Calculated properties

| crystal | symmetry | theory | remark | formation energy per atom [eV/atom] | measured |
|---|---|---|---|---|---|
| InBAsSb | Pm | r²SCAN | - | 0.24 | - |
| cubic Pb2ScSbO6 | #225 | r²SCAN | - | -2.05 | - |
| hexagonal Ru6TiSrSi4 | #191 | SevenNet-0 (machine-learned potential) | - | -0.42 | - |
| trigonal ordered MoSe0.5Te1.5 | #156 | LDA | doubtful: it includes the strain energy of another functional's geometry | -0.32 | - |
| cubic diplatinum silicide | #225 | GGA-PBE | - | -0.70 | Pt2Si (I4/mmm): formation enthalpy = -213.4 kJ/mol |
| tetragonal GaCa3N3 | #123 | MACE-MPA-0 (machine-learned potential) | - | -0.74 | - |
| cubic PdZn3Mn4 | #229 | r²SCAN | doubtful: it includes the strain energy of another functional's geometry | -0.10 | - |
| orthorhombic Al4Cu3Ni | #47 | GGA-PBE | doubtful: it includes the strain energy of another functional's geometry | -0.29 | - |
| rhombohedral Mg2AsBr | #160 | PET-OMat-S+D3(BJ) (machine-learned potential) | - | -0.76 | - |
| hexagonal iron telluride | #194 | SevenNet-l3i5 (machine-learned potential) | - | 0.00 | - |
| monoclinic Y2GeSiO7 | #8 | RPBE | doubtful: it includes the strain energy of another functional's geometry | -2.70 | - |
| orthorhombic ordered SnS0.25Se0.375Te0.375 | #25 | RPBE | doubtful: it includes the strain energy of another functional's geometry | -0.29 | - |
| monoclinic ordered GeS0.5Se1.5 | #5 | PW91 | doubtful: it includes the strain energy of another functional's geometry | -0.26 | - |
| rhombohedral MoCdCl6 | #166 | rev-vdW-DF2 | - | -0.97 | - |
| monoclinic Sn2Ga2Co3 | #8 | SevenNet-l3i5 (machine-learned potential) | - | -0.17 | - |
| tetragonal InRuLa2O6 | #87 | GGA-PBE | doubtful: it includes the strain energy of another functional's geometry | -2.18 | - |